Task: estimate the PBE0-1/3 result for SO2 [Aea2] (at 3 GPa).
Answer: calculated band gap 5.52 eV

Q: What does HSE06 give for Zr4Mo [C2/m]?
A: The calculated band gap is 0.00 eV.

Q: What does LC-ωPBE give for GaAlN2 [P3m1] (+2.4% biaxial strain in the (10-10) plane, other dimensions held)?
A: The calculated band gap is 9.09 eV.

Q: What does HSE06 give for stannite Cu2CdSiTe4 ((110)-plane biaxial strain: +1%)?
A: The calculated band gap is 1.23 eV.

Q: What does GW (G₀W₀@r²SCAN) give for TlAsTe2 [R3m]?
A: The calculated band gap is 0.32 eV.
Experiment gives TlAsTe2 (amorphous) an optical gap of 0.62 eV (300 K).

Q: What does B1WC give for Ga6PAs5 [C222] (with the lattice vectors of Al6PAs5)?
A: The calculated band gap is 1.38 eV.

Q: What does PBEsol+D3 give for In4AlAs5 [I-4] (remark: doubtful: the gap is so narrow that the bands may be crossed or inverted)?
A: The calculated band gap is 0.04 eV.

Q: What does HSE06 give for NaInSe2 [P-3m1]?
A: The calculated band gap is 1.96 eV.

Q: What does HSE06 give for SrCaSn2O6 [Pmc21]?
A: The calculated band gap is 3.83 eV.

Q: What does r²SCAN+D3(BJ) give for ClF [P21/c]?
A: The calculated band gap is 2.48 eV.

Task: estimate the TASK result for Mg2LaInSi [I4mm].
Answer: calculated band gap 0.00 eV

Task: estimate the DD-RSH-CAM result for Ba2CdH6 [Fm-3m].
Answer: calculated band gap 3.05 eV

Task: estimate the HSE06 result for BaAu2SnTe4 [I222].
Answer: calculated band gap 0.87 eV

Q: What does optB86b-vdW+U give for GdScO2 [R-3m] (at 12 GPa)?
A: The calculated band gap is 0.00 eV.

Q: What does HSE06 give for Sn3Ge3Si2 [R3m]?
A: The calculated band gap is 0.00 eV.

Q: What does HSE06 give for HfMnCuRh [F-43m]?
A: The calculated band gap is 0.00 eV.